Calculated properties

r2SCAN+rVV10 gives a substrate-free ZrO2 film with a thickness of 8 cation layers, cut parallel to the (111) plane of the polar Pca21 crystal (P along c, adsorption of 1 OH⁻ on the P+ surface and 1 H⁺ on the P− surface per 46 Å²) (remark: not checked against measurements) a mean bond length in cation layer 7 (counted from the polarization's positive face) of 2.147 Å and a mean bond length in cation layer 8 (counted from the polarization's positive face) of 2.125 Å.